monoclinic CGe$_6$Si$_6$Sn (Cm, monoclinic), As substitutional on Ge (As$_{Ge}$) (site 6 of 6), 1-in-18 replacement by r2SCAN meta-GGA => energy of substitution -0.19 eV
C54 titanium disilicide, Ag substitutional on Si (Ag$_{Si}$), 1-in-24 replacement by HSE06 hybrid DFT => energy of substitution 2.62 eV
SrTeO3 (P21/c), S substituting for O (site 3 of 3), 1 in 24 by r2SCAN meta-GGA => energy of substitution 2.41 eV
orthorhombic MnTiV$_2$ (Immm, orthorhombic) by r2SCAN meta-GGA => volume per atom 13.2 Å³/atom
Na2AgP (Cmcm), Ca substituting for Na, 1 in 16 by DFT (PBEsol) => computed largest eigenvalue gap in the neighborhood of the Fermi level 0.653 eV, computed E$_{LUMO}$ − E$_{HOMO}$ 0.000 eV
MoIn2SbO8 (Cmmm), neutral O vacancy (next to 2 In and 1 Sb), 24-atom cell by optPBE-vdW (remark: not the ground state; doubtful: the moment doesn't fit the electron count, so bands are partly filled on this k-mesh) => computed largest eigenvalue gap in the neighborhood of the Fermi level 0.795 eV, computed E$_{LUMO}$ − E$_{HOMO}$ 0.000 eV
FePt$_2$Ti, (100) film, ~8 Å slab cut parallel to {110} of the tetragonal parent structure, with Ni occupying the outermost Fe sites by r2SCAN meta-GGA (remark: doubtful) => electron work function 4.58 eV
IrNi2AgO6 (R3), Co substituting for Ni (3-fold site), 25% Co by DFT (PBEsol) => N(E) within ~0.4 eV of E$_F$ 0.728 states/eV per atom, DOS spin polarization near E$_F$ -13.96 %, cell spin magnetic moment 2.974 Bohr magnetons, highest spin moment of any atom 2.108 Bohr magnetons
monoclinic Cd$_2$Cl$_8$K$_2$Pd (C2/m, monoclinic) by HSE06 hybrid DFT => volume per atom 26.9 Å³/atom
cubic PoSn(110) surface (F-43m, cubic), 5.1 Å thin film by HSE12 (remark: doubtful: this k-mesh is coarse for a metal) => valence band maximum below the vacuum level 5.04 eV
monoclinic Al$_2$Co$_4$NiPt (C2/m, monoclinic), neutral vacant Co site (Va$_{Co}$) (next to 4 Al, 4 Co, 3 Ni and 1 Pt), 32-atom host supercell by vdW-DF-cx => N(E) within ~0.4 eV of E$_F$ 1.138 states/eV per atom, DOS spin polarization near E$_F$ -48.86 %, cell spin magnetic moment 20.14 Bohr magnetons, highest spin moment of any atom 1.324 Bohr magnetons
rhombohedral Mo$_2$C (dimolybdenum carbide) (R-3m, rhombohedral), (11-20) surface plane, 7.4 Å thin film by HSE06 hybrid DFT => electron work function 4.00 eV [lab value: Mo2C (phase not stated): work function = 4.74 eV]
orthorhombic AgAu$_7$In$_6$Sn$_2$ (Pmm2, orthorhombic), neutral Au on the In site (Au$_{In}$) (site 4 of 4), 32-atom host supercell by DFT (PBEsol) => N(E) within ~0.4 eV of E$_F$ 0.332 states/eV per atom
tetragonal MoNi$_2$(001) surface (I4/mmm, tetragonal), 10.7 Å thin film by DFT-LDA => electron work function 4.59 eV
TaCrAlC (P-6m2), (11-20) surface, 6.0 Å film by DFT (PBEsol) => net spin moment 0.26 Bohr magnetons per atom
Al6P5Sb (C2) by PBEsol+D3(BJ) => computed electronic band gap 1.01 eV
Mo2SSe2Te (C2/m) by rVV10 => heat of formation -0.56 eV atom⁻¹
tetragonal Sb$_2$SnSr$_2$ (P4/mbm, tetragonal) by SCAN => N(E) within ~0.4 eV of E$_F$ 0.492 states/eV per atom
NaOsOCl4 (C2/m), sheet, 1 layer by optB88-vdW (remark: doubtful) => net spin moment 0.05 Bohr magnetons per atom
monoclinic CdS$_7$SeZn$_7$ (Pm, monoclinic), neutral vacant S site (Va$_{S}$) (site 7 of 7), 32-atom host supercell by r2SCAN meta-GGA => computed largest eigenvalue gap in the neighborhood of the Fermi level 1.572 eV, computed E$_{LUMO}$ − E$_{HOMO}$ 1.572 eV
Mn3Co2Te6 (R-3) by DFT-LDA => net spin moment 0.81 Bohr magnetons per atom
tetragonal AgZr$_4$(101) surface (I4/m, tetragonal), 3.6 Å thin film by DFT (PBEsol) => N(E) within ~0.2 eV of E$_F$ 1.885 states/eV per atom
Mo3 Re1 S4 Se4 (Imm2), scandium dopant on a molybdenum site (next to 4 S and 2 Se), substitution level 1/6 by MS0 (remark: doubtful: the average over energy may be far from the value at the Fermi level itself, and can even change the other way) => N(E) within ~0.4 eV of E$_F$ 0.205 states/eV per atom
trigonal Sb$_4$SiTe$_7$ (P-3m1, trigonal), P substitutional on Si (P$_{Si}$), 1-in-4 replacement by rVV10 => energy of substitution 0.58 eV
RbKAlF5 (Pmmm), neutral Al vacancy, 32-atom cell, from the pure elements by MACE-MPA-0 (machine-learned potential) => formation energy E$_f$ 14.60 eV
TaRuB (Pmma), neutral Ta vacancy (11-fold site), 36-atom cell by r2SCAN meta-GGA => N(E) within ~0.4 eV of E$_F$ 0.324 states/eV per atom
tetragonal BiLaY (P4/nmm, tetragonal) by r2SCAN meta-GGA => heat of formation -0.86 eV atom⁻¹
triclinic CdH$_3$I$_3$S (P1, triclinic), sheet, 2L by rVV10 => computed electronic band gap 1.88 eV
tetragonal Mg$_2$ZnZr$_2$(001) surface (I4/mmm, tetragonal), 10.3 Å thin film by DFT-LDA => computed electronic band gap 0.00 eV
tetragonal BCaCo$_2$P(100) surface (I4mm, tetragonal), 5.4 Å thin film by HSE06 hybrid DFT => N(E) within ~0.2 eV of E$_F$ 0.371 states/eV per atom
orthorhombic Al$_5$Co$_6$Ti(010) surface (Cmmm, orthorhombic), 12.0 Å thin film by HSE06 hybrid DFT (remark: doubtful: it includes the strain energy of another functional's geometry) => γ$_{surf}$ 2.13 J/m²
tetragonal La$_2$PdRh$_2$(101) surface (P4/mbm, tetragonal), 12.0 Å thin film by EV93 => electron work function 2.32 eV